Calculated properties

[MVS] (100) AlAsB2P2 surface [I-4m2], 3.4 Å thick: valence band maximum below the vacuum level = 5.3 eV
[HSE12s] CoB [I41/amd], Ni substituting for Co, 1 in 16: density of states within about 0.4 eV of the Fermi energy = 0.222 states/eV per atom
[PBEsol] (100) AlNNiO surface [P4/nmm], 5.3 Å thick: workfunction = 4.3 eV
[HSE06] (001) zinc tungsten oxide surface [P2_1/c], 10.3 Å thick: calculated bandgap = 3.9 eV
[HISS] Ni2As [Fm-3m], Ga substituting for As, 25% Ga: density of states within about 0.4 eV of the Fermi energy = 0.492 states/eV per atom
[HSEsol] Sc3SnN2 [P63/mmc], C substituting for N, 1 in 12: density of states within about 0.4 eV of the Fermi energy = 0.203 states/eV per atom
[HSE06] NiMoO4 [Cmcm], (110) surface, 9.4 Å film: mean distance to the closest neighbouring atom = 1.789 Å, film thickness measured between the outermost atomic centers = 7.848 Å, min. internuclear distance = 1.713 Å
[WC] BaCl6InLi [P312], Se_Cl, doped with 16.7% selenium: calculated widest gap in the density of states around E_F = 1.460 eV, calculated HOMO-LUMO gap = 0.707 eV
[r2SCAN] BiRuSb [P2_1/c] (remark: doubtful: the gap is so narrow that the bands may be crossed or inverted): calculated bandgap = 0.1 eV
[r2SCAN+D3(BJ)+SOC] CrB-type niobium monoboride: density of states within about 0.4 eV of the Fermi energy = 0.225 states/eV per atom
[HLE17] (001) NTaV2 surface [C2/m], 11.3 Å thick (remark: doubtful): density of states within about 0.2 eV of the Fermi energy = 0.638 states/eV per atom, spin polarisation of the electronic states near the Fermi level = 26.77 %, maximum atom-resolved spin moment = 2.674 μ_B
[r2SCAN] (11-20) AlBa3N3 surface [P6_3/m], 8.0 Å thick: surface energy σ = 0.9 J m-2
[sX-LDA] (100) Al2AsP surface [Pca2_1], 13.6 Å thick: calculated bandgap = 1.6 eV
[r2SCAN] C38-type manganese aluminum germanide, Li_Al, 1 of 8 replaced: unit-cell parameter a = 3.825 Å, unit-cell edge length c = 6.023 Å, average bond length at the dopant site (9 nearest neighbors) = 2.672 Å, volume change per atom = -1.064 %
[r2SCAN] BiLi12O16Ta3 [R3m]: ΔE_mix vs. I-43m Li3BiO4 and I-43m Li3TaO4 = 1.132 meV atom⁻¹
[HSE06] (101) tetragonal sodium tetrahydroaluminate surface, 9.0 Å thick: electron affinity χ = 0.9 eV
[PBEsol] MgRuRhSi [F-43m], (110) surface, 10.5 Å film: surface energy σ = 2.0 J m-2
[LDA+SOC] Hf2Sb3Sn [P-4m2], neutral V_Sb (5-fold site), relative to the pure elements, supercell of 24 atoms (remark: doubtful: it includes the strain energy of another functional's geometry): defect formation enthalpy ΔH_f = 3.0 eV
[r2SCAN] La2Co2Si [R-3m]: unit-cell parameter a = 3.934 Å, unit-cell edge length c = 26.16 Å
[HSEsol] (110) Mg2SeTe surface [P4/mmm], 11.4 Å thick (remark: doubtful: it includes the strain energy of another functional's geometry): surface energy σ = 0.3 J m-2
[HSE06] (110) Bi3SbSc4 surface [P2/c], 10.6 Å thick (remark: doubtful: it includes the strain energy of another functional's geometry): surface energy σ = 0.8 J m-2
[LDA] Au2CuSn3 [Cmcm]: density of states within about 0.4 eV of the Fermi energy = 0.377 states/eV per atom
[PBEsol] Ag3Hf [P4/nmm]: single-crystal elastic constant C33 = 127.0 GPa, single-crystal elastic constant C44 = 72.20 GPa, Hill-averaged Poisson ratio = 0.368, isotropic aggregate V_P = 3.780 km/s, transverse elastic wave velocity in the polycrystal = 1.727 km/s, Debye temperature from elastic constants = 221.4 K
[r2SCAN] Cu2TaZn3 [P4/mmm]: cell volume per atom = 14 Å³ per atom
[HSE06] (110) CrH6K3 surface [Fm-3m], 11.9 Å thick: maximum atom-resolved spin moment = 2.408 μ_B
[r2SCAN] Hf3Au2Al [Fd-3m], neutral Al vacancy, 24-atom cell, from the pure elements: defect formation enthalpy ΔH_f = 2.4 eV
[MVS] NTaV [P3m1], Mo_Ta, 1 of 9 replaced: density of states within about 0.4 eV of the Fermi energy = 0.542 states/eV per atom
[r2SCAN] Ta2Nb3CN4 [P-6m2], Mo substituting for Nb (site 2 of 2), 1 in 12: unit-cell parameter a = 2.962 Å, unit-cell edge length c = 14.36 Å, average bond length at the dopant site (6 nearest neighbors) = 2.208 Å, volume change per atom = -0.383 %
[LDA] HfTe [P4/nmm], 2D slab, layer count 1: workfunction = 3.5 eV
[PBEsol] Al5As3PSb [Cm]: H_V (empirical estimate) = 5.722 GPa, isotropic aggregate V_P = 5.778 km/s, transverse elastic wave velocity in the polycrystal = 3.237 km/s, Debye temperature from elastic constants = 374.3 K
[PBEsol] CeBr3 [P63/m], (10-10) surface, 13.8 Å film: electron affinity χ = 4.9 eV
[TM] HfNi2Si2Ti [Pmn2_1]: density of states within about 0.4 eV of the Fermi energy = 0.474 states/eV per atom